Simulation summary

amorphous SiO2 surface model (OH coverage = 4.1 nm⁻²), band of the N-C stretch of CH3 bonded to N (mixed with the C-C stretch of CH3 bonded to C; the lower in wavenumber of 2 such; one mode per cell) at the reacting site before the step (O)2Hf(NEtMe)2* + H2O → (O)2Hf(NEtMe)(OH)* + HNEtMe (earlier: Hf(NEtMe)4 binds at O-H and loses NEtMe as HNEtMe, then the grafted group loses NEtMe as HNEtMe to another O-H), cell area 1.5 nm² by DFT-PBEsol (remark: not checked against measurements; one small patch, and a learned potential made the glass; rough, from few k-points) -> IR band intensity per simulation cell (sum over both field directions parallel to the surface) 200 km/mol
β-Si3N4(0001) with 6.0 NH2/nm² and 6.0 NH/nm², band of the wag of NH2 bonded to Hf and Si (mixed with the twist of NH2 bonded to Hf and Si; the highest in wavenumber of 4 such; one mode per cell) at the reacting site after the step N-H* + HfBr4 → N-HfBr3* + HBr, cell area 1.5 nm² by r2SCAN+rVV10 (remark: not checked against measurements; the product may have lower forms) -> I_IR per cell (E ⊥ surface) 40 km/mol
silicon (001) (clean, 2x1 reconstruction), band of the bend of CH bonded to three Si (mixed with the scissor of AsH2 bonded to Si; 3 modes per cell) at the reacting site after the step AsH3(g) → AsH2* + H* (at the two atoms of one dimer (bare Si and bare C)), cell area 2.4 nm² by rev-vdW-DF2 (remark: not checked against measurements; the product may have lower forms) -> I_IR per cell (E ⊥ surface) 2.0 km/mol
clean Ge(001)-2×1, band of the rock of SiH3 bonded to Si (2 modes per cell) at the reacting site after the step Si2H6(g) → Si2H5* + H* (at neighbouring atoms of two dimers in one row (bare Ge and bare Ge)), 2.6 nm² cell by r2SCAN+rVV10 (remark: not checked against measurements; the product may have lower forms) -> I_IR per cell (E ⊥ surface) 5.6 km/mol
hydroxylated monoclinic HfO2(-111), with 2.3 terminal OH and 2.3 bridging OH per nm², band of the Mo-O stretch of O bonded to Mo (one mode per cell) at the reacting site after the step O-H* + O-MoO2Cl* → (O)2MoO2* + HCl (earlier: MoO2Cl2 binds at O-H and loses Cl as HCl), 1.3 nm² cell by r2SCAN+rVV10 (remark: not checked against measurements; other bonds also changed, which the equation doesn't show; the product may have lower forms) -> I_IR per cell (E ⊥ surface) 150 km/mol
hydroxylated α-Al2O3(1-102), with 4.1 terminal OH and 4.1 bridging OH per nm², band of the bend of OH bonded to three Al (the 3rd highest in wavenumber of 4 such; one mode per cell) at the reacting site after the step O-H* + HfCl4 → O-HfCl3* + HCl, 1.2 nm² cell by DFT-PBEsol (remark: not checked against measurements; the product may have lower forms) -> I_IR per cell (E ⊥ surface) 0.6 km/mol
clean (0001) surface of ruthenium, band of the symmetric Ru-N stretch of NH2 bonded to two Ru (one mode per cell) at the reacting site before the step NH2* → NH* + H* (earlier: NH2 is adsorbed alone), cell area 1.0 nm² by r2SCAN+rVV10 (remark: not checked against measurements) -> I_IR per cell (E ⊥ surface) 0.5 km/mol
amorphous InGaZnO4 surface model (OH coverage = 6.9 nm⁻²), band of the bend of OH bonded to Ga and In (the highest in wavenumber of 4 such; one mode per cell) at the reacting site after the step O-H* + WF6 → O-WF5* + HF, cell area 1.2 nm² by rev-vdW-DF2 (remark: not checked against measurements; one small patch, and a learned potential made the glass; the product may have lower forms) -> I_IR per cell (E ⊥ surface) 3.6 km/mol